Calculated properties

Q: What does r2SCAN+rVV10 give for orthorhombic strontium indium aluminum selenide (Sr₂InAlSe₅) (Cmc2₁)?
A: The avg. Bader charge (Sr) is 1.52 e, the avg. Bader charge (In) is 1.23 e, the avg. Bader charge (Al) is 2.22 e and the avg. Bader charge (Se) is -1.30 e.

Task: estimate the r2SCAN+U result for monoclinic calcium iron niobium oxide (Ca₂FeNbO₆) (P2₁/c).
Answer: avg. Bader charge (Ca) 1.61 e, avg. Bader charge (Fe) 1.95 e, avg. Bader charge (Nb) 2.84 e and avg. Bader charge (O) -1.33 e